Computed values

SiH3(NiPr2) adsorbed on W(110), with half a layer of O in threefold hollows (2×1), coverage 0.88 per nm², intact by rev-vdW-DF2 (remark: at best metastable, as a reacted form is lower in r2SCAN+rVV10) => shortest bond from adsorbate H to surface W 1.93 Å